First-principles data

Task: estimate the r²SCAN result for MoYO4 in I41/amd.
Answer: density 4.824 g/cm³, mean distance to the nearest neighbour 1.904 Å, lattice constant a 7.187 Å, lattice constant c 6.635 Å and mean distance from Y to its 8 nearest neighbours 2.381 Å

Q: What does PBEsol give for the (100) face of CoLa4Te2 in I4/mmm (4.8 Å film)?
A: The work function is 2.81 eV.

Q: What does r²SCAN give for a (10-11) film of VSn (about 8 Å thick, with Pb for the outermost Sn) (remark: doubtful)?
A: The net moment is 0.06 μB/atom.

Q: What does MS-B86bl give for the (11-20) face of BeSrAsH in P3m1 (7.9 Å film)?
A: The electron affinity is 2.41 eV.

Task: estimate the HSE06 result for the (010) face of Mn2TaB4 in Immm (6.2 Å film).
Answer: net moment 0.81 μB/atom

Q: What does PET-OMat-S (machine-learned potential) give for the (110) face of B2 RuV (16.8 Å film)?
A: The surface energy is 2.17 J/m2.

Q: What does N12 give for ZnMgCu7Ca3 in R3m?
A: The energy of formation is -0.06 eV/atom.

Q: What does r²SCAN+SOC give for neutral He at an interstitial site (He_i) in Au2Ba3Ge4 in C2/m (27-atom cell)?
A: The density of states within about 0.4 eV of the Fermi level is 0.438 states/eV per atom.

Q: What does GAM give for S incorporated on the Br sublattice (S_Br) in a sheet of Mn2CdBr6 (1 in 24)?
A: The net spin moment of the cell is 39 μB and the largest spin moment on one atom is 4.528 μB.

Task: estimate the r²SCAN+D3(BJ)-ATM result for the (110) face of Rh4IrNb5 in P4/mmm (4.0 Å film) (remark: doubtful: it includes the strain energy of another functional's geometry).
Answer: surface energy 2.81 J/m2

Task: estimate the r²SCAN result for InGaNb2O8 in P2.
Answer: energy of formation -2.57 eV/atom

Task: estimate the optB88-vdW result for the (101) face of Hf3Ge2 in P4/mbm (4.9 Å film).
Answer: work function 4.28 eV

Q: What does HSE06 give for NiRh2S4 in I41/amd?
A: The density of states within about 0.4 eV of the Fermi level is 0.442 states/eV per atom.

Q: What does r²SCAN give for a sheet of Hf3TiS4Se4?
A: The lattice constant a is 3.669 Å, the lattice constant b is 12.66 Å and the height between the outermost atoms is 3.178 Å.

Task: estimate the r²SCAN result for a substitutional Cu impurity (Cu_Cr) (12-fold site) in delta-Cr (1 in 32).
Answer: density of states within about 0.4 eV of the Fermi level 0.769 states/eV per atom

Task: estimate the r²SCAN+rVV10 result for Pd incorporated on the Cu sublattice (Pd_Cu) in CuCo3 in P-6m2 (12.5% Pd).
Answer: density of states within about 0.4 eV of the Fermi level 0.716 states/eV per atom, spin polarisation near the Fermi level -63.85 %, net spin moment of the cell 42.65 μB and largest spin moment on one atom 1.919 μB

Q: What does rVV10 give for Sb incorporated on the Se sublattice (Sb_Se) (site 8 of 8) in ordered In0.625Ga0.375Se in Pm (1 in 16)?
A: The substitution energy is 1.87 eV.

Task: estimate the vdW-DF-cx result for an atomically thin sheet of GaS2 in P-1 (1 layer).
Answer: hole mass (harmonic mean over directions) 1.996 m_e

Task: estimate the HSE06 result for NbLi2O3 in C2/m.
Answer: shortest distance between two atoms 1.958 Å

Q: What does rVV10 give for an atomically thin sheet of ordered ZrSe1.5Te0.5 in C2/m (1 layer)?
A: The energy of formation is -1.09 eV/atom.

Q: What does PBEsol give for the (11-20) face of Eu in P63/mmc (11.4 Å film)?
A: The work function is 2.67 eV.
When Eu (bcc, Im-3m) is measured, the work function is 2.5 eV.

Q: What does PBEsol give for Er incorporated on the Mg sublattice (Er_Mg) in normal spinel Al2MgO4 (1 in 8) (remark: doubtful)?
A: The net spin moment of the cell is 2.142 μB and the largest spin moment on one atom is 2.172 μB.

Task: estimate the r²SCAN+SOC result for Pd11SiIn4 in C2 (far pair).
Answer: density of states within about 0.4 eV of the Fermi level 0.373 states/eV per atom

Q: What does r²SCAN give for the (010) face of PdTa5 in Cmmm (13.5 Å film)?
A: The mean distance to the nearest neighbour is 2.751 Å, the distance between the film's outermost nuclei is 11.24 Å and the shortest distance between two atoms is 2.721 Å.